| Formula | Symmetry | System | Theory | Result |
|---|---|---|---|---|
| ordered GaSb0.5As0.5 | P-4m2, #115 | m/n superlattice, m = 3, n = 3 | PET-OMAD-S (machine-learned potential) | Voigt–Reuss–Hill shear modulus 30.55 GPa; Hill Young's modulus E_H 77.37 GPa; isotropic Poisson ratio (VRH) 0.266; empirical Vickers hardness estimate 4.613 GPa; longitudinal sound velocity v_l (polycrystalline) 4.188 km/s; polycrystalline shear wave velocity 2.363 km/s |
| Pb3CdSe4 | C2/m | - | GFN1-xTB (tight binding) | Voigt–Reuss–Hill shear modulus 27.26 GPa; Hill Young's modulus E_H 72.63 GPa; max. Γ phonon freq. (computed cell) 176.7 cm-1; isotropic Poisson ratio (VRH) 0.332; longitudinal sound velocity v_l (polycrystalline) 3.568 km/s; polycrystalline shear wave velocity 1.789 km/s |
| ordered YNbN2Se0.5S0.5 | P-6m2, #187 | m/n superlattice, m = 1, n = 1 | PET-MAD-S 1.6 (machine-learned potential) | Voigt–Reuss–Hill shear modulus 51.45 GPa; Hill Young's modulus E_H 138.9 GPa; C11 227.4 GPa; C12 155.7 GPa; C13 94.75 GPa; C33 246.2 GPa |
| InGaAl4P2As4 | Pmm2, #25 | m/n superlattice, m = 1, n = 1 | GFN1-xTB (tight binding) | Voigt–Reuss–Hill shear modulus 27.55 GPa; Hill Young's modulus E_H 72.41 GPa; isotropic Poisson ratio (VRH) 0.314; empirical Vickers hardness estimate 4.160 GPa; longitudinal sound velocity v_l (polycrystalline) 5.015 km/s; polycrystalline shear wave velocity 2.610 km/s |
| PtAg2Au2 | P2/c | 2 + 2 superlattice | PET-OMat-S (machine-learned potential) | Voigt–Reuss–Hill shear modulus 31.47 GPa; Hill Young's modulus E_H 87.47 GPa; isotropic Poisson ratio (VRH) 0.390; longitudinal sound velocity v_l (polycrystalline) 3.347 km/s; polycrystalline shear wave velocity 1.424 km/s; Debye temperature from elastic constants 185.6 K |
| SnGe3Te2Se2 | R3m | 2 + 2 superlattice | PET-OMat-S (machine-learned potential) | Voigt–Reuss–Hill shear modulus 17.63 GPa; Hill Young's modulus E_H 44.37 GPa; max. Γ phonon freq. (computed cell) 186.6 cm-1; isotropic Poisson ratio (VRH) 0.259; longitudinal sound velocity v_l (polycrystalline) 3.083 km/s; polycrystalline shear wave velocity 1.760 km/s |
| AgPtCuAl | P4/mmm, #123 | m/n superlattice, m = 1, n = 1 | PET-OMAD-S (machine-learned potential) | Voigt–Reuss–Hill shear modulus 56.38 GPa; Hill Young's modulus E_H 149.9 GPa; C11 217.6 GPa; C12 111.1 GPa; C13 123.7 GPa; C33 169.9 GPa |
| AlGaP2 | P-4m2 | 2 + 2 superlattice | GFN1-xTB (tight binding) | Voigt–Reuss–Hill shear modulus 37.65 GPa; Hill Young's modulus E_H 95.70 GPa; isotropic Poisson ratio (VRH) 0.271; empirical Vickers hardness estimate 5.685 GPa; longitudinal sound velocity v_l (polycrystalline) 6.317 km/s; polycrystalline shear wave velocity 3.541 km/s |
| GaAlBiSb | P3m1, #156 | m/n superlattice, m = 1, n = 1 | PET-OMat-S (machine-learned potential) | Voigt–Reuss–Hill shear modulus 23.44 GPa; Hill Young's modulus E_H 58.91 GPa; C11 73.45 GPa; C12 27.47 GPa; C13 19.00 GPa; C33 85.11 GPa |
| ordered Hf2.5Ti2.5Nb | Pc, #7 | m/n superlattice, m = 2, n = 2 | PET-OMAD-S (machine-learned potential) | Voigt–Reuss–Hill shear modulus 21.43 GPa; Hill Young's modulus E_H 59.93 GPa |
| PdPtGeSi | Pm, #6 | m/n superlattice, m = 1, n = 1 | PET-OMat-S (machine-learned potential) | Voigt–Reuss–Hill shear modulus 51.12 GPa; Hill Young's modulus E_H 137.0 GPa; max. Γ phonon freq. (computed cell) 364.4 cm-1 |
| VNbAsP | Imm2, #44 | - | PET-OMAD-S (machine-learned potential) | Voigt–Reuss–Hill shear modulus 95.33 GPa; Hill Young's modulus E_H 240.1 GPa; max. Γ phonon freq. (computed cell) 386.9 cm-1 |
| ordered In0.5Ga0.5AlO3 | Pm, #6 | m/n superlattice, m = 2, n = 2 | SevenNet-0 (machine-learned potential) | Voigt–Reuss–Hill shear modulus 40.98 GPa; Hill Young's modulus E_H 112.4 GPa; isotropic Poisson ratio (VRH) 0.371; longitudinal sound velocity v_l (polycrystalline) 6.326 km/s; polycrystalline shear wave velocity 2.863 km/s; Debye temperature from elastic constants 430.7 K |
| In2Ga2P2SbAs | Pmm2 | 1 + 1 superlattice | MACE-MPA-0 (machine-learned potential) | Voigt–Reuss–Hill shear modulus 26.34 GPa; Hill Young's modulus E_H 68.68 GPa; isotropic Poisson ratio (VRH) 0.304; empirical Vickers hardness estimate 3.978 GPa; longitudinal sound velocity v_l (polycrystalline) 4.361 km/s; polycrystalline shear wave velocity 2.316 km/s |
| AlGaB4N6 | Pm | 1 + 1 superlattice | MACE-MPA-0 (machine-learned potential) | Voigt–Reuss–Hill shear modulus 149.3 GPa; Hill Young's modulus E_H 380.1 GPa; isotropic Poisson ratio (VRH) 0.273; empirical Vickers hardness estimate 22.55 GPa; longitudinal sound velocity v_l (polycrystalline) 10.81 km/s; polycrystalline shear wave velocity 6.040 km/s |
| NbWRe2P4 | Pmm2, #25 | m/n superlattice, m = 1, n = 1 | PET-OMAD-S (machine-learned potential) | Voigt–Reuss–Hill shear modulus 87.60 GPa; Hill Young's modulus E_H 232.4 GPa |